Computed values

KAcS2 (space group R-3m, no. 166), start: r²SCAN
functional: GW (G₀W₀@r2SCAN)
theoretical Eg: 4.53 eV